DFT results

formula & symmetry & case & method & remark & result \\
\hline
Lu$_{3}$CuO$_{6}$ & P$\bar{1}$, No. 2 & - & MACE-MPA-0+D3(BJ) (machine-learned potential) & - & formation energy per atom -3.1 eV atom⁻¹ \\
V$_{3}$Cr & Immm, No. 71 & (010) slab, film 6.2 angstroms in thickness & vdW-DF-cx & - & E$_{vac}$ − E$_{F}$ 4.5 eV \\
Cr2Pd3Pt5 & Pm & - & PET-OMat-S (machine-learned potential) & not the ground state & formation energy per atom -0.1 eV atom⁻¹ \\
Mg4Sn3Ge3O16 & P3m1 & neutral Mg vacancy (site 1 of 4), 26-atom cell & r²SCAN+D3(BJ)-ATM & - & total magnetization of the cell 2 μ_B; largest atomic spin magnetic moment 0.510 μ_B \\
TaNO & C2/m & Re substituting for Ta (next to 3 N and 3 O), 1 in 12 & r2SCAN & doubtful: two programs disagree under PBEsol & substitutional energy 5.5 eV \\
SrCoSi & P4/nmm, No. 129 & (100) slab, film 7.7 angstroms in thickness & PBEsol & - & E$_{vac}$ − E$_{F}$ 3.1 eV \\
Ag$_{5}$Se$_{4}$ & I4/m, No. 87 & (101) slab, film 11.8 angstroms in thickness & r2SCAN & - & density of states within about 0.2 eV of the Fermi energy 0.360 states/eV per atom \\
Ga$_{6}$AsN$_{5}$ & P31m, No. 157 & - & PET-MAD-S 1.6 (machine-learned potential) & - & volume 13 A^3/atom \\
Sc$_{6}$Ir$_{5}$Pt & Cmmm, No. 65 & (010) slab, film 13.3 angstroms in thickness & LDA & - & density of states within about 0.2 eV of the Fermi energy 0.640 states/eV per atom \\
Pd$_{5}$Au$_{2}$Cu & I4/mmm, No. 139 & platinum incorporated on the palladium sublattice (next to 4 Au and 8 Pd), sublattice concentration 1/20 & TM & - & density of states within about 0.4 eV of the Fermi energy 1.057 states/eV per atom \\
PdAu3In3Sn3 & P3m1 & neutral Sn-on-Au antisite (next to 1 Au, 1 In and 6 Sn), 30-atom cell & LDA & doubtful & density of states within about 0.4 eV of the Fermi energy 0.380 states/eV per atom \\
PdCu & R-3m & (10-10) surface, 9.3 Å film & HISS & doubtful: it includes the strain energy of another functional's geometry & γ$_{surf}$ 1.5 J m-2 \\
wurtz-stannite Ag$_{2}$CdSiS$_{4}$ & - & bismuth incorporated on the silicon sublattice, sublattice concentration 1/4 & LDA & - & total magnetization of the cell 0.926 μ_B; largest atomic spin magnetic moment 0.185 μ_B \\
Sc$_{2}$AlP$_{3}$ & C222, No. 21 & - & PET-OMAD-S (machine-learned potential) & - & Θ$_{D}$ (elastic) 252.1 K \\
Cu2MnSiS4 & Pmn21 & Sb substituting for S (site 2 of 3), 1 in 16 & r²SCAN+rVV10 & - & theoretical widest gap in the density of states around E$_{F}$ 0.605 eV; theoretical energy separation between the highest filled and lowest empty states 0.000 eV \\
ordered HfS$_{0.25}$Se$_{1.75}$ & Pm, No. 6 & neutral selenium vacancy (site 3 of 7), cell size N$_{atoms}$ = 24 & r²SCAN+D3(BJ)-ATM & doubtful: the moment doesn't fit the electron count, so bands are partly filled on this k-mesh & total magnetization of the cell 1.685 μ_B; largest atomic spin magnetic moment 0.208 μ_B \\